We ran DFT-r2SCAN on the (11-20) surface of MnFe3Co3 in R3m (3.7 Å film) and found that its total magnetic moment per atom is 2.68 μB per atom.
We ran DD-RSH-CAM+SOC on a neutral tellurium antisite on the selenium site in YAgSeTe in Cmm2 (32 atoms/cell) and found that its computed largest gap near EF is 1.469 eV and its computed energy gap between occupied and unoccupied states is 1.469 eV.